formula, system, theory, remark, initial-state O 1s binding-energy shift (relative to its element's mean in the defect-free film) [eV], initial-state O 1s binding-energy shift (relative to the same atom without the defect) [eV]
amorphous InGaZnO4 generated with a cooling rate of 270 K/ps, "O atom (bonded to 2 In and 1 Ga; 2.39 Å from the defect) at interstitial H (charge -1; as H on metal; nearest metals Ga at 1.6 Å, Ga at 2.0 Å, In at 2.6 Å, Zn at 3.5 Å and Zn at 3.5 Å)", r2SCAN, "not checked against measurements; a learned potential made the glass; usually not the lowest form at this charge; without the cell's charged background, about 0.2 eV higher per unit of positive charge; with the core hole its sign may differ", -0.16, -0.06